Calculated properties

Compound; Symmetry; Case; Theory; Relative coherence contribution to the lattice thermal conductivity at room temperature (BTE, machine-learned potential) [%]; Relative contribution of four-phonon processes to the scattering of heat-carrying modes at room temperature, from the Boltzmann transport equation with a machine-learned potential [%]; Phonon MFP at 50% of cumulative κL at room temperature from the Boltzmann transport equation with an MLIP [nm]; Phonon thermal conductivity along a at room temperature from the BTE with MLIP force constants [W/m-K]; b-axis lattice thermal conductivity at room temperature (machine-learned interatomic potential, phonon BTE) [W/m-K]; Phonon thermal conductivity along the c axis at room temperature from the BTE with an ML potential [W/m-K]
manganese aluminum oxide; No. 227; temperature: 300; Boltzmann equation in PET-OMat, on a structure that the potential relaxed and DFT didn't; 7.00; 3.0; 34.2; 13.06; 13.06; 13.06